the gas-phase reaction Hf(N(CH3)2)3Cp + HOSiH2OSiH2OH → Hf(OSiH2OSiH2OH)(N(CH3)2)3 + CpH (path: proton relay through the neighboring OH; second reactant: a molecular model of a pair of neighbouring silanols; surface modeled: silica) was studied in ωB97M-V//ωB97X-D3(BJ) (remark: not checked against measurements; the direct proton transfer may be lower), where its activation enthalpy at 298 K (from separated reactants, singlet path) equals 80.5 kJ/mol. Within ωB97M-V//PBE0-D3(BJ), the gas-phase reaction AlH2(iPr-amd) → AlH(CH3CH(CH3)NC(CH2)NCH(CH3)CH3) + H2 (iPr-amd: N,N'-diisopropylacetamidinate) (remark: this method missed its lab check on main-group barriers) is found to have an activation enthalpy at 298 K (one step) of 214.2 kJ/mol. the gas-phase oxidative addition Ir(CH2CHCH2)(CO)2 + Si2H6 → Ir(CH2CHCH2)(SiH3)2(CO)2 was studied in r²SCAN-D4//ωB97X-D3(BJ) (remark: the same calculation in ωB97M-V missed its lab check on activation energies), where its activation enthalpy at 298 K (from separated reactants, singlet path) equals 23.3 kJ/mol. the gas-phase reaction Si(CH3)2(N(CH3)2)2 + Si(CH3)(OSiH3)3 → Si(CH3)3(N(CH3)2) + Si(OSiH3)3(N(CH3)2) (second reactant: a molecular model of a methyl; surface modeled: a low-k organosilicate) was studied in ωB97M-V//ωB97X-D3(BJ) (remark: not checked against measurements), where its activation enthalpy at 298 K (from separated reactants, singlet path) equals 219.7 kJ/mol.